First-principles data

With MACE-MPA-0 (machine-learned potential), we obtain for tetragonal Y2HfP3 (yttrium hafnium phosphide) (space group No. 139) (remark: without LO-TO splitting) a highest zone-center phonon frequency of 332 cm⁻¹.
With r²SCAN, we obtain for Tl2GeSeTe (space group P21/m) a mean electron effective mass of 0.21 electron masses.
With SOGGA, we obtain for trigonal Hg3SSe2 (space group No. 156) a volume of 27.5 Å³ per atom.
Calculations on hexagonal BaRh2Ga3 intermetallic (space group No. 191) with r²SCAN+SOC yield a formation energy of -0.55 eV per atom.